Calculated properties

crystal & space group & theory & result \\
\hline
BiCo3O8 & C2/m & HSE06 & maximum absolute local magnetic moment on Co (atomic-sphere integration) 1.03 μ_B \\
CuCrO3 & P-1, triclinic & r²SCAN+U & fully spin-polarised energy range at the top of the valence band 0.64 eV; energy separation between the spin-up and spin-down conduction band minima 1.99 eV \\